Q: What does r²SCAN molecular dynamics give for the recoil ejection of Hf from the surface of (-111) surface of monoclinic HfO2, hydroxylated with 2.3 terminal and 2.3 bridging OH groups per nm², after exchange of OH for Cl at 3.1 per nm² (kick along the outward normal to the Hf atom, which has 5 Hf-O and 2 Hf-Cl bonds to the surface and lies 1.83 Å below the highest atom, 1.31 nm² cell at 0 K, one trajectory after a recoil of 20.13 eV, the departing fragment being the kicked atoms with any ligands that hung on them, less any that have broken away)?
A: The height gained by the departing fragment at t = 11.8 fs is 0.54 Å, the height gained by the departing fragment at t = 23.8 fs is 1.04 Å, the height gained by the departing fragment at t = 37.3 fs is 1.53 Å, the height gained by the departing fragment at t = 53.8 fs is 2.03 Å, the height gained by the departing fragment at t = 74.8 fs is 2.52 Å and the height gained by the departing fragment at t = 104.8 fs is 3.00 Å.

Q: What does RPBE//rev-vdW-DF2 give for F-precovered Ru(0001) (11.8 F per nm²) with adsorbed CHOH (1.02 nm² cell) (remark: the same calculation in rev-vdW-DF2 missed its lab check on clean surfaces)?
A: The formation energy taking CH4(g), H2O(g) and H2(g) as reference states is 2.35 eV.

Task: estimate the HISS result for Cr_{Zn} in zinc-blende ZnS (net spin 4 μB at charge 0 and 5 μB at charge -1) (remark: such values missed their lab check).
Answer: E(q = 0, R_eq of q = -1) − E(q = 0, R_eq of q = 0) 0.29 eV, Huang–Rhys factor in charge state 0, starting from the geometry of charge state -1 12, ħΩ (charge 0, 0/-1 configuration coordinate) 21 meV, E(q = -1, R_eq of q = 0) − E(q = -1, R_eq of q = -1) 0.30 eV, Huang–Rhys factor in charge state -1, starting from the geometry of charge state 0 12 and ħΩ (charge -1, 0/-1 configuration coordinate) 21 meV

Q: What does RPBE on rescaled r²SCAN geometries give for a free-standing (10-11) slab, 0.41 nm thick, of VSi2 (P6222, no. 180) (9 atomic layers, both faces Si-terminated and cut 0.60 Å above the next Si layer, 300 K, current along [11-2-3]) (remark: not checked against measurements)?
A: The ballistic conductance per unit width at E − E_F = -0.2 eV is 2.10 G₀/nm, the ballistic conductance per unit width at E − E_F = -0.1 eV is 1.44 G₀/nm, the ballistic conductance per unit width at E − E_F = +0.1 eV is 0.912 G₀/nm and the ballistic conductance per unit width at E − E_F = +0.2 eV is 1.44 G₀/nm.